First-principles data

r²SCAN ΔSCF on r²SCAN+rVV10 geometries gives an S atom (bonded to Ta of the surface) of reacted SF4 (split into S (on Ta) and 4 × F (on Ta)) on bare, distorted (100) surface of cubic TaN (coverage = 0.65/nm2) (remark: its lab check passed, but had no case like this; the thin slab distorts; the surface is metastable, as it has a lower form; the slab is probably too thin, so it may be 0.4 eV off; other products may be lower) a S 2p3/2 binding energy (referenced to the Fermi level, calibrated to one measured line) of 160.80 eV.
RPBE//rev-vdW-DF2 gives the reaction MoCp(CO)2(NO)* → MoCp(CO)(NO)* + CO* on Mo(110) precovered with 9.1 CO per nm² (in-plane cell area 1.75 nm²) (remark: the barrier may be too high, as the path starts above the reactants' lowest state) a transition-state energy relative to that on the clean surface, both referenced to the gas phase of 3.22 eV.
HSE06 hybrid DFT predicts that O interstitial in 1:4:1 (In:Ga:Zn) amorphous In-Ga-Zn oxide (at a site where it rests at charge 0 as a peroxide ion, with O bonded to Ga at 2.06 Å, In at 2.26 Å, Zn at 2.29 Å, and O bonded to Ga at 1.97 Å, In at 2.17 Å, Fermi level at the conduction band minimum, against ½O2) (remark: a learned potential made the glass; not checked against measurements, and a related check on crystals missed; one site in one model) has a defect formation energy E^f[X^q] for q = -2 of -1.25 eV.
optB88-vdW predicts that hexagonal tungsten diselenide (WSe₂) in P6₃/mmc (2H, relaxed (pure) shear in the (0001)[11̄00] system) (remark: not checked against measurements) has an engineering shear strain γ at the ideal shear strength of 4.4 %.
r²SCAN ΔSCF on r²SCAN+rVV10 geometries gives a Si atom (bonded to 3 H, and to O of the surface) of intact adsorbed SiH4 on hydroxylated wz-ZnO(0001) (5.6 μ-OH nm⁻²) (coverage = 0.92/nm2) (remark: its lab check passed, but had no case like this; the slab has an unscreened polarization field; the slab's own field lowers the top's lines by roughly 0.2 eV against the substrate's; at best metastable, as a reacted form is lower; a bond of the surface opens) a Si 2p3/2 core-level binding energy (CLBE, from the surface's pre-adsorption vacuum level, aligned to one measured peak) of 104.25 eV.
r2SCAN meta-GGA gives a substitutional Pt impurity at the Be site (PtBe) in wurtzite beryllia in P6₃mc (remark: the spin is unsure) a m_loc(Pt), q = +1, PAW-sphere projection of 0.58 μB and a m_loc(Pt), q = -1, PAW-sphere projection of 0.72 μB.
DFT (PBEsol) predicts that a kink in the step along [1-11] on the (110) surface of cubic tungsten (W) in Im3̄m (non-reconstructed (17 14 5̄) vicinal slab, 11.8 Å kink separation, 9.2 Å terrace width, mean for 10-coordinate tungsten atoms counting bonds up to 3.28 Å) has an outward displacement from the bulk position normal to the vicinal surface of -0.08 angstrom, a mean bond strain with respect to the bulk crystal of -1.5 % and a centroid of the occupied d-projected DOS with respect to EF of -2.48 eV.
PBEsol on r²SCAN geometries predicts that C on O's site (1.0 Å outside the electrode's outer plane; nearest its centre are C at 0.0 Å, O at 1.4 Å and N at 1.4 Å) in a stack of monoclinic HfO2(010) between TiN(001) electrodes with 7.5 more O per nm² (remark: atoms' shifts narrowly missed their lab check; one small model of the interface; includes a wider rearrangement of the stack; atoms move off their sites) has an initial-state O 1s XPS shift produced by the defect at a single atomic site 1.4 Å from its center of 0.80 eV, an initial-state N 1s XPS shift produced by the defect at a single atomic site 1.4 Å from its center of 1.37 eV, an initial-state Ti 2p XPS shift produced by the defect at a single atomic site 2.1 Å from its center of -0.17 eV, an initial-state Ti 2p XPS shift produced by the defect at a single atomic site 2.2 Å from its center of -0.51 eV, an initial-state Hf 4f XPS shift produced by the defect at a single atomic site 2.5 Å from its center of 0.39 eV and a defect-induced chemical shift of the oxygen 1s binding energy (initial state, one atom, lower-valued of 2 environments at 2.7 Å from the defect centre) of -0.02 eV.
PBEsol on r²SCAN geometries gives migration of the Ge interstitial in tetragonal tungsten disilicide (WSi₂) in I4/mmm (remark: not checked against measurements; may not be converged with the cell's size) a solution energy at the highest saddle point, relative to bulk Ge of 9.03 eV.
r²SCAN with semicore states gives an O atom (bonded to 3 Ga at 1.83 to 1.94 Å) in non-crystalline Ga-Zn oxide of metal composition Ga:Zn = 5:1 (quenched sample no. 8, free of defects) (remark: such values missed their lab check; a learned potential made the glass; the sign means little, as η is near 1) a C_Q (e²qQ/h) of ¹⁷O of -5.24 MHz.
transition-state theory with Eckart tunneling on CCSD(T)//ωB97X-D3(BJ) predicts that the homogeneous gas-phase protolytic reaction between BCl(CH₃)₂ and HCl producing BCl₂CH₃ and CH₄ (remark: the same calculation in ωB97M-V missed its lab check on rates) has a log₁₀ of the second-order rate constant (cm³ molecule⁻¹ s⁻¹) in the infinite-pressure limit at 100 °C of -29.5, a log₁₀ of the second-order rate constant (cm³ molecule⁻¹ s⁻¹) in the infinite-pressure limit at 200 °C of -26.1, a log₁₀ of the second-order rate constant (cm³ molecule⁻¹ s⁻¹) in the infinite-pressure limit at 300 °C of -23.9 and a log₁₀ of the second-order rate constant (cm³ molecule⁻¹ s⁻¹) in the infinite-pressure limit at 400 °C of -22.3.
rev-vdW-DF2 gives the band of the symmetric Ru-C stretch of CH3 bonded to three Ru (one mode per cell) at the reacting site after the step AlMe2(OiPr) → AlMe(OiPr)* + Me* on pristine Ru(0001) (in-plane cell area of 1.0 nm²) (remark: not checked against measurements; the product may have lower forms) an infrared band strength per cell for out-of-plane polarisation of 0.0 km/mol.
r²SCAN+rVV10 predicts that a parallel bilayer of H-WTe2 on ZrS2 midway between AbC AbA and AbC BcB stacking (stacking written from the bottom layer up, anion sites capitalized, lattice mismatch fully accommodated by strain) (remark: not checked against measurements; rough, as the gap is nearly or fully closed) has an energy relative to AbC AbA stacking of 20.72 meV per unit cell, a vdW gap d_vdW (atomic plane to atomic plane) of 3.376 angstrom and a Δφ (electrostatic potential in vacuum, above minus below) of 451.8 mV.
r2SCAN meta-GGA predicts that the Ti-H pair (Ti_Hf–Hᵢ) in monoclinic hafnia in P2₁/c (net spin moment: 1 μB for charge -2, 2 μB for charge -3) (remark: the pair isn't bound at some charges; one charge would lose its carrier to a band; the host also self-traps holes; such energies were too low in their lab check) has an Eem^vert (h⁺ capture, initial q = -3) of 3.82 eV.
LC-ωPBE-D3(BJ)/SMD//B3LYP-D4 gives hydrolysis of the Y–O bond in the Y₂O₃ cluster model Y(OH)₂(H₂O)-OY(OH)₂(H₂O) by H2O in aqueous solution (pure-water hydrolysis, 3 explicit water molecules added) (remark: this method missed its lab check; the metal has fewer neighbors than in many solids, so may react far more easily than its film; the metal may hold too few waters; ωB97M-V's barriers on metals are below measured ones; forms with a further bridge, which can be much lower, were left out) a Gibbs energy of activation at 25 °C taken as the largest increase from the reactants or any preceding minimum of 36.3 kJ/mol and a log10 of the Eyring rate constant per bond (s⁻¹) in pure water at 25 °C of 6.4.
r²SCAN on HSE06 geometries gives the Al-F pair (AlGe–FO) in alpha-quartz germania in P3₁21 (charge +1, spin 1/2, about C1 symmetry, nucleus: F with 1 Al at 1.77 Å and 1 Ge at 1.88 Å, part of the defect, 2.87 Å from the atom with the most spin) (remark: HSE06, which gave the structure, may spread the hole too far) a net unpaired spin inside the atomic Voronoi polyhedron of -0.001 electrons.
r²SCAN+rVV10 predicts that the reaction O-H* + Cu(hfac)2 → O-Cu(hfac)* + Hhfac (first ligand exchange) on hydroxylated α-Al2O3(0001), with 15.3 bridging OH per nm² (1.37 nm² cell) (remark: not checked against measurements) has a pre-reaction adsorption energy, negative when bound of -2.02 eV, a reaction energy ΔE, separated reactants → separated products of 0.29 eV, an E(separated products, best site found) − E(separated reactants) of -0.13 eV, a pre-desorption reaction energy, from separated reactants to adsorbed products of -0.87 eV and an E_des (product) of 1.16 eV.
RPBE//r²SCAN+rVV10 predicts that the reaction Pd(acac)2* → Pd vacancy + Pd(acac)2(g) at a top Pd atom (originally bonded to 4 Cl) on α-PdCl₂ (110) (surface area of 1.55 nm² per cell) (remark: not checked against measurements; a state may be metastable) has an E_des(etch product) of -0.80 eV.
ωB97X-D3(BJ) gives the transition state of the gas-phase abstraction Ru(EtCp)2 + F → Ru(cyclo[C(CHCH3)CHCHCHCH])(EtCp) + HF (on the doublet potential energy surface) a magnitude of ν_imag of 1473 cm^-1, a ruthenium–fluorine interatomic distance for the additional bond joining the reactants of 2.70 angstrom, a Mayer bond order of the extra ruthenium–fluorine bond connecting the two reactant fragments of 0.18, a Hirshfeld group charge Q of the atoms originating from the first reactant of 0.32 e and a Nα − Nβ on the first reactant fragment of 0.88.
r2SCAN meta-GGA gives grain-boundary diffusion of Th along the Σ11 (113)[11̄0] symmetric tilt boundary of fcc Ir (remark: this method missed its lab check) a substitutional Th energy relative to the most stable Th site there of 1.76 eV and a substitutional thorium–iridium vacancy pair energy relative to the most stable thorium state there of 0.00 eV.
PBEsol on r²SCAN geometries predicts that an additional Mn atom in F-doped silica glass (SiOF) with 7% F (charge state 0, averaged over cells) (remark: not checked against measurements; the glass is a bond-switching model; charge or spin leaves the guest in some cells) has an Em for migration 10 Å away from the lowest-energy site of 2.00 eV.
RPBE on r²SCAN geometries predicts that migration of the In interstitial in orthorhombic molybdenum mononitride (MoN) in Pnma (setting with b shortest and a longest) (remark: not checked against measurements; the perfect host can distort, which makes this less sure) has a migration barrier Em (∥ [010]) of 3.03 eV, an Em (3D), upper bound of 3.14 eV, a solution energy at the highest saddle point, relative to bulk In of 13.46 eV, an energy cost of the true interstitial over the most stable form, where it replaces a host atom on its site of 2.87 eV and an Em for the direct interstitial mechanism, solute never residing on a host site of 0.60 eV.
HSE06 hybrid DFT predicts that migration of the B interstitial in B3 aluminum arsenide (path: the lowest for long-range travel, charge -1) (remark: not checked against measurements) has a migration energy barrier of 0.40 eV.
PBEsol on HSE06 geometries predicts that the Hf-Zn pair (HfGa–ZnGa) in monoclinic gallium(III) oxide (charge +1, spin 1/2, on the Ga site with 4 O at a mean 1.84 Å and the Ga site with 6 O at a mean 2.00 Å, about C1 symmetry, nucleus: Ga with 4 O at 1.82 to 1.87 Å, 3.19 Å from the atom with the most spin) has a net unpaired spin inside the atomic Voronoi polyhedron of -0.002 electrons.